Calculated properties

Cl:Si0.5Ge0.5(100)-(2×1) with both atoms of every dimer singly Cl-terminated, O atom (in Cl2MoO2; bonded to Mo, and to Si of the surface) of reacted MoO2Cl2 (turned into Cl3MoO2 (with Cl from the slab, on Si)), coverage = 0.82/nm2 by r2SCAN ΔSCF on r2SCAN+rVV10 geometries (remark: its lab check passed, but had no case like this; one random arrangement of the alloy; other products may be lower; less sure, as electrons probably drifted into a level that the hole pulls down) → core-level O 1s binding energy (from the vacuum level of the adsorbate-free surface, calibrated to one measured line) 536.74 eV
otherwise H-covered InN(0001), reaction NH3(g) + Cl* → NH2* + HCl(g) (exchange with a surface group; the molecule's H atom bonds to the surface group's Cl atom, and the rest of the molecule stays on the surface) at a surface In atom, H on three top atoms in four, a neighbouring In bears H, 1.30 nm² cell by HSE06-D3(BJ)//r2SCAN+rVV10 (remark: not checked against measurements) → adsorption energy before reaction (negative if bound) -1.83 eV, reaction energy (from the separated reactants to the separated products) 0.85 eV
(010) facet of YF3, ligand transfer F* + HCl → Cl* + HF, which hands Cl to a top Y atom (originally bonded to 8 F), periodic surface cell, 1.66 nm² in area by r2SCAN+rVV10 → length of the new Cl-Y bond in the product 2.74 Å
a-Ga2O3, Ga atom (bonded to 4 O; 2.55 Å from the defect) at an O vacancy (charge +2; the missing O was bonded to 3 Ga; nearest metals Ga at 2.0 Å, Ga at 2.2 Å, Ga at 2.6 Å, Ga at 3.1 Å and Ga at 3.4 Å) by HSE06 on r2SCAN geometries (remark: such values missed their lab check; a learned potential made the glass) → quadrupole coupling C_Q of ⁷¹Ga 33.7 MHz
a rearranged form of α-cristobalite SiO2(101) with NH2, after replacing 3.7 NH2 per nm² by F, 1.63 nm² cell by HSE06//r2SCAN+rVV10 (remark: the surface is metastable, as it has a lower form) → shift of the vacuum level from the unmodified surface (against the potential deep in the slab) 1.93 eV
zirconium mononitride (ZrN) (Fm-3m), (110)[1-10] shear at a constant hydrostatic pressure of 4 GPa, other stress components relaxed, stress and strain relative to the hydrostatic state by r²SCAN (remark: past the first instability in r2SCAN) → strain normal to the plane (at 14% shear strain) 3.3 %, strain normal to the plane (at 17.5% shear strain) 5.3 %, strain normal to the plane (at 21% shear strain) 7.4 %, strain normal to the plane (at 24.5% shear strain) 9.5 %
Al(Me-amd)(C2H5)2 adsorbed on Al-terminated RuAl(100), Me-amd: N,N'-dimethylacetamidinate by r2SCAN+rVV10//rev-vdW-DF2 (remark: the same calculation in rev-vdW-DF2 missed its lab check on binding energies) → harmonic free energy of adsorption at 10 Pa (300 °C) 0.02 eV, harmonic free energy of adsorption at 10 Pa (400 °C) 0.37 eV
substitutional V on the W site in amorphous W36Si14N50, averaged over sites by RPBE on r2SCAN geometries (remark: not checked against measurements; a learned potential made the glass) → substitution energy (against bulk V and bulk W) -1.30 eV